DFT results

With hybrid DFT (HSE06), we obtain for Zn at an interstitial site in zinc-blende AlAs (F-43m) (minimum-energy geometry along the jump path) (remark: a rival form or path lies close; not checked against measurements) a diagonal component of the isotropic elastic dipole tensor, P11 = P22 = P33 (charge state 0, positive for lattice expansion) of 6.1 eV.